| compound | case | functional | remark | result |
|---|---|---|---|---|
| OH-terminated amorphous Al2O3 (7.2 OH nm⁻²) | reaction [C5HF6O2]* + Mo(CO)6 → [C5HF6O2]Mo(CO)5* + CO at a full inhibitor layer of hexafluoroacetylacetone (enol) (bound by Hhfac + OH* → C5HO2F6* + H2O; 2.7 per nm²), 10 Pa gas pressure, 1.11 nm² cell | transition-state theory on HSE06-D3(BJ)//r2SCAN+rVV10 | not checked against measurements; from a constrained structure, not a true saddle; one patch of a glass that a learned potential made; the slab has a lower form; with estimated vibrations | Arrhenius activation energy of the reaction from the adsorbed state at 250 °C 2.00 eV; log10 of the surface reaction rate constant relative to the adsorbed state, k in s⁻¹, T = 250 °C -7.0; log10(k_−1/s⁻¹) for the reverse step at 250 °C 7.2; base-10 logarithm of the reactive sticking coefficient, 250 °C -20.3 |
| clean (0001) facet of Ru | reaction Hf(NMe2)4 → Hf(NMe2)3* + NMe2* (Hf(NMe2)4 = tetrakis(dimethylamido)hafnium) at a full inhibitor layer of 1,2,4-triazole (bound by triazole → C2H3N3*; 3.8 per nm²), less one molecule per cell,, 10 Pa gas pressure, 1.57 nm² cell | transition-state theory on rev-vdW-DF2//r2SCAN+rVV10 | not checked against measurements; from a constrained structure, not a true saddle; the inhibitors move aside, over an unknown barrier; the rate leaves out the wait in a deeper state, so may be far too fast; the top may be a constrained point on the way into the layer; with estimated vibrations | Arrhenius activation energy of the reaction from the adsorbed state at 250 °C 0.31 eV; log10 of the surface reaction rate constant relative to the adsorbed state, k in s⁻¹, T = 250 °C 9.0; log10(k_−1/s⁻¹) for the reverse step at 250 °C 5.3; log10 of the forward rate per site in s⁻¹ at 250 °C, ignoring the reverse reaction 0.7 |
| 0.50 ML O/Mo(110) in the (2×1) phase (3-fold hollow sites) | reaction Ru(dmbd)(CO)3 → Ru(dmbd)(CO)2* + CO* (Ru(dmbd)(CO)3 = tricarbonyl(2,3-dimethylbutadiene)ruthenium), 10 Pa gas pressure, 1.12 nm² cell | transition-state theory on optB88-vdW//r2SCAN+rVV10 | r2SCAN+rVV10 missed its lab check on sticking probabilities; includes a rearrangement of the surface | Arrhenius activation energy of the reaction from the adsorbed state at 250 °C 0.23 eV; log10 of the surface reaction rate constant relative to the adsorbed state, k in s⁻¹, T = 250 °C 11.0; log10 of the forward rate per site in s⁻¹ at 250 °C, ignoring the reverse reaction 4.1 |
| clean (110) facet of W | reaction MoF6 → MoF4* + F* + F* (in which further bonds part too), 10 Pa gas pressure, 1.13 nm² cell | transition-state theory on r2SCAN+rVV10 | this method missed its lab check on sticking probabilities; a higher saddle may lie on the way; a structure isn't fully relaxed; other bonds change too; the saddle may be that of another motion; with estimated vibrations | Arrhenius activation energy of the reaction from the adsorbed state at 250 °C 0.27 eV; log10 of the frequency factor for reaction of the adsorbed molecule in s⁻¹ at 250 °C 12.6; log10 of the surface reaction rate constant relative to the adsorbed state, k in s⁻¹, T = 250 °C 9.9; log10(k_−1/s⁻¹) for the reverse step at 250 °C -12.8; base-10 logarithm of the reactive sticking coefficient, 250 °C 0.0 |
| Si(100)-(2×1), with one H on each dimer atom, carrying the product of MoO2Br2 → MoOBr2(H)* + O* (with what it took from the surface in brackets) | reaction MoHOBr2* + H2 → MoH2OBr* + HBr, 10 Pa gas pressure, 1.18 nm² cell | transition-state theory on rev-vdW-DF2//r2SCAN+rVV10 | not checked against measurements | Arrhenius activation energy of the reaction from the adsorbed state at 250 °C 0.86 eV; log10 of the surface reaction rate constant relative to the adsorbed state, k in s⁻¹, T = 250 °C 1.3; log10(k_−1/s⁻¹) for the reverse step at 250 °C 9.1; base-10 logarithm of the reactive sticking coefficient, 250 °C -11.1 |
| clean (100) facet of Cu | reaction Hf(NEtMe)4 → C12H31HfN4* + H* (by C-H scission; Hf(NEtMe)4 = tetrakis(ethylmethylamido)hafnium), 10 Pa gas pressure, 1.01 nm² cell | transition-state theory on rev-vdW-DF2//r2SCAN+rVV10 | this method missed its lab check on sticking probabilities; crowded by its periodic images; with estimated vibrations | Arrhenius activation energy of the reaction from the adsorbed state at 250 °C 0.94 eV; log10 of the surface reaction rate constant relative to the adsorbed state, k in s⁻¹, T = 250 °C 3.4; log10(k_−1/s⁻¹) for the reverse step at 250 °C 5.3; base-10 logarithm of the reactive sticking coefficient, 250 °C -4.9 |
| OH-terminated amorphous TiO2 (4.1 OH nm⁻²) | reaction O-H* + Ru(EtCp)2 → O-Ru(EtCp)* + EtCpH (Ru(EtCp)2 = bis(ethylcyclopentadienyl)ruthenium) at a full inhibitor layer of bis(dimethylamino)dimethylsilane (bound by SiMe2(NMe2)2 + H* → SiC4H12N* + C2H7N; 2.0 per nm²), less one molecule per cell,, 10 Pa gas pressure, 1.46 nm² cell | transition-state theory on rev-vdW-DF2//r2SCAN+rVV10 | not checked against measurements; from a constrained structure, not a true saddle; one patch of a glass that a learned potential made; with estimated vibrations | Arrhenius activation energy of the reaction from the adsorbed state at 250 °C 1.17 eV; log10 of the surface reaction rate constant relative to the adsorbed state, k in s⁻¹, T = 250 °C 1.5; log10(k_−1/s⁻¹) for the reverse step at 250 °C 11.7; base-10 logarithm of the reactive sticking coefficient, 250 °C -15.8 |
| α-cristobalite SiO2(101) with 4.9 single silanols per nm² | reaction OH* + BuSH → SBu* + H2O (BuSH = butanethiol), 1.63 nm² cell, gas at 10 Pa | transition-state theory on rev-vdW-DF2//r2SCAN+rVV10 | this method missed its lab check on sticking probabilities | Arrhenius activation energy of the reaction from the adsorbed state at 250 °C 1.42 eV; log10 of the surface reaction rate constant relative to the adsorbed state, k in s⁻¹, T = 250 °C -1.9; log10(k_−1/s⁻¹) for the reverse step at 250 °C 10.4; base-10 logarithm of the reactive sticking coefficient, 250 °C -14.3 |
| amorphous HfO2 with 6.7 OH per nm² | reaction O-H* + Ru(cymene)(chd) → O-Ru(cymene)(chd·H)* (Ru(cymene)(chd) = (1,3-cyclohexadiene)(p-cymene)ruthenium), 1.19 nm² cell, gas at 10 Pa | transition-state theory on optB88-vdW//r2SCAN+rVV10 | r2SCAN+rVV10 missed its lab check on sticking probabilities; a lower path may exist; one patch of a glass that a learned potential made | Arrhenius activation energy of the reaction from the adsorbed state at 250 °C 1.03 eV; log10 of the surface reaction rate constant relative to the adsorbed state, k in s⁻¹, T = 250 °C 2.1; log10(k_−1/s⁻¹) for the reverse step at 250 °C 7.6; log10 of the forward rate per site in s⁻¹ at 250 °C, ignoring the reverse reaction 1.7 |
| NH2/OH/NH-terminated amorphous Si2N2O (1.7, 3.4 and 3.4 groups/nm², respectively) | reaction PH3 → PH2* + H* (with the H going to the surface's N or O, opening one of the surface's Si-N bonds), 10 Pa gas pressure, 1.18 nm² cell | transition-state theory on HSE06-D3(BJ)//r2SCAN+rVV10 | r2SCAN+rVV10 missed its lab check on sticking probabilities; its edge-sharing tetrahedra may be unusually reactive; one patch of a glass that a learned potential made; the slab has a lower form | Arrhenius activation energy of the reaction from the adsorbed state at 250 °C 1.88 eV; log10 of the surface reaction rate constant relative to the adsorbed state, k in s⁻¹, T = 250 °C -7.0; log10(k_−1/s⁻¹) for the reverse step at 250 °C 0.0; log10 of the forward rate per site in s⁻¹ at 250 °C, ignoring the reverse reaction -13.9 |
| pristine Ge(100) with tilted dimers in a p(2×2) arrangement | reaction SiH3Cl → SiH3* + Cl*, 10 Pa gas pressure, 1.28 nm² cell | transition-state theory on optB88-vdW//r2SCAN+rVV10 | r2SCAN+rVV10 missed its lab check on sticking probabilities; a lower path may exist | Arrhenius activation energy of the reaction from the adsorbed state at 250 °C 0.35 eV; log10 of the surface reaction rate constant relative to the adsorbed state, k in s⁻¹, T = 250 °C 8.0; log10(k_−1/s⁻¹) for the reverse step at 250 °C 1.4; log10 of the forward rate per site in s⁻¹ at 250 °C, ignoring the reverse reaction 0.9 |
| bare TiN(100) surface | reaction Ru(chd)(CO)3 → C9H7O3Ru* + H* (by C-H scission, on the surface's metal atoms; Ru(chd)(CO)3 = tricarbonyl(1,3-cyclohexadiene)ruthenium) at a full inhibitor layer of acetylacetone (enol) (bound by Hacac → C5H7O2* + ½ H2; 3.4 per nm²), less one molecule per cell,, 10 Pa gas pressure, 1.78 nm² cell | transition-state theory on rev-vdW-DF2//r2SCAN+rVV10 | not checked against measurements; from a constrained structure, not a true saddle; its electronic state is in doubt; with estimated vibrations | Arrhenius activation energy of the reaction from the adsorbed state at 250 °C 2.13 eV; log10 of the surface reaction rate constant relative to the adsorbed state, k in s⁻¹, T = 250 °C -8.2 |
| H/Si0.5Ge0.5(100)-(2×1) (two H per dimer, one on each atom) | reaction Si-H* + HfCl4 → Si-Cl* + HfHCl3, 10 Pa gas pressure, 1.22 nm² cell | transition-state theory on rev-vdW-DF2//r2SCAN+rVV10 | this method missed its lab check on sticking probabilities; one random arrangement of the alloy | Arrhenius activation energy of the reaction from the adsorbed state at 250 °C 1.07 eV; log10 of the surface reaction rate constant relative to the adsorbed state, k in s⁻¹, T = 250 °C 1.8; log10(k_−1/s⁻¹) for the reverse step at 250 °C 11.3; base-10 logarithm of the reactive sticking coefficient, 250 °C -11.3 |
| amorphous Si3N4 surface with 4.3 NH2 nm⁻² and 4.3 NH nm⁻² | reaction N-H* + Ru(tmm)(CO)3 → N-Ru(CO)3(tmm·H)* (Ru(tmm)(CO)3 = tricarbonyl(trimethylenemethane)ruthenium) at a full inhibitor layer of butanal (bound by butanal → C4H8O*; 0.9 per nm²), 10 Pa gas pressure, 1.16 nm² cell | transition-state theory on r2SCAN+rVV10 | not checked against measurements; from a constrained structure, not a true saddle; its edge-sharing tetrahedra may be unusually reactive; one patch of a glass that a learned potential made; the slab has a lower form; the true top may be higher; with estimated vibrations | Arrhenius activation energy of the reaction from the adsorbed state at 250 °C 0.95 eV; log10 of the frequency factor for reaction of the adsorbed molecule in s⁻¹ at 250 °C 13.2; log10 of the surface reaction rate constant relative to the adsorbed state, k in s⁻¹, T = 250 °C 4.0; log10(k_−1/s⁻¹) for the reverse step at 250 °C 7.4; log10 of the forward rate per site in s⁻¹ at 250 °C, ignoring the reverse reaction -3.2 |
| Cu2O(100) with 5.6 bridging OH per nm² (a model of copper's native oxide) | reaction [C6H6N]* + HfCl4 → Cl* + [C6H6N]HfCl3 at a full inhibitor layer of aniline (bound by aniline + OH* → C6H6N* + H2O; 4.2 per nm²), 1.43 nm² cell, gas at 10 Pa | transition-state theory on optB88-vdW//r2SCAN+rVV10 | not checked against measurements; from a constrained structure, not a true saddle; with estimated vibrations | Arrhenius activation energy of the reaction from the adsorbed state at 250 °C 1.59 eV; log10 of the surface reaction rate constant relative to the adsorbed state, k in s⁻¹, T = 250 °C -2.8; base-10 logarithm of the reactive sticking coefficient, 250 °C -15.2 |
| OH-terminated amorphous Ta2O5 (4.7 OH nm⁻²) | reaction [C4H9O3P]H* + MoO2Cl2 → [C4H9O3P]MoO2Cl* + HCl at a full inhibitor layer of butylphosphonic acid (bound by BuPO3H2 + OH* → PC4H10O3* + H2O; 4.7 per nm²), 10 Pa gas pressure, 1.27 nm² cell | transition-state theory on optB88-vdW//r2SCAN+rVV10 | not checked against measurements; one patch of a glass that a learned potential made; the slab has a lower form; with estimated vibrations | Arrhenius activation energy of the reaction from the adsorbed state at 400 °C 1.11 eV; log10 of the surface reaction rate constant relative to the adsorbed state, k in s⁻¹, T = 400 °C 4.3; log10(k_−1/s⁻¹) for the reverse step at 400 °C 12.5; base-10 logarithm of the reactive sticking coefficient, 400 °C -8.6 |
| clean (0001) facet of Co | reaction Hf(NMe2)4 → Hf(NMe2)3* + NMe2* (Hf(NMe2)4 = tetrakis(dimethylamido)hafnium) at a full inhibitor layer of bis(dimethylamino)dimethylsilane (bound by SiMe2(NMe2)2 → SiC6H17N2* + ½ H2; 0.7 per nm²), 10 Pa gas pressure, 1.47 nm² cell | transition-state theory on rev-vdW-DF2//r2SCAN+rVV10 | not checked against measurements; an unconfirmed saddle; the inhibitors move aside, over an unknown barrier; with estimated vibrations | Arrhenius activation energy of the reaction from the adsorbed state at 250 °C 0.50 eV; log10 of the surface reaction rate constant relative to the adsorbed state, k in s⁻¹, T = 250 °C 8.3; log10(k_−1/s⁻¹) for the reverse step at 250 °C 5.0; log10 of the forward rate per site in s⁻¹ at 250 °C, ignoring the reverse reaction 4.0 |
| Co native oxide surface model: wurtzite CoO(0001), 5.7 OH/nm², all bridging | reaction Ru(tmm)(CO)3 → C7H5O3Ru* + H* (by C-H scission, and then H2O leaves to the gas; Ru(tmm)(CO)3 = tricarbonyl(trimethylenemethane)ruthenium) at a full inhibitor layer of acetylacetone (enol) (bound by Hacac + OH* → C5H7O2* + H2O; 2.8 per nm²), less one molecule per cell,, 10 Pa gas pressure, 1.40 nm² cell | transition-state theory on rev-vdW-DF2//r2SCAN+rVV10 | not checked against measurements; an unconfirmed saddle; other bonds change too; this method nearly closes the oxide's gap; with estimated vibrations | Arrhenius activation energy of the reaction from the adsorbed state at 250 °C 0.55 eV; log10 of the surface reaction rate constant relative to the adsorbed state, k in s⁻¹, T = 250 °C 7.3; log10(k_−1/s⁻¹) for the reverse step at 250 °C 11.7; base-10 logarithm of the reactive sticking coefficient, 250 °C -8.1 |
| OH-terminated a-WO3 (4.1 OH/nm²) as a model for tungsten native oxide | reaction Ru(tmm)(CO)3 → Ru(tmm)(CO)2* + CO (Ru(tmm)(CO)3 = tricarbonyl(trimethylenemethane)ruthenium) at a full inhibitor layer of acetic acid (bound by AcOH + OH* → C2H3O2* + H2O; 3.4 per nm²), 10 Pa gas pressure, 1.46 nm² cell | transition-state theory on HSE06-D3(BJ)//r2SCAN+rVV10 | not checked against measurements; from a constrained structure, not a true saddle; one patch of a glass that a learned potential made; with estimated vibrations | Arrhenius activation energy of the reaction from the adsorbed state at 250 °C 1.66 eV; log10 of the surface reaction rate constant relative to the adsorbed state, k in s⁻¹, T = 250 °C -3.0; log10(k_−1/s⁻¹) for the reverse step at 250 °C 8.8; base-10 logarithm of the reactive sticking coefficient, 250 °C -14.4 |